Simulation summary

[r²SCAN] 21R-SiC (space group R3m), +4.5% shear strain between [1-100] and [0001]: calculated band gap = 1.99 eV [measured: unstrained SiC (21R, R3m): band gap 2.86 eV (4.2 K, indirect, exciton gap (exciton binding energy not added))]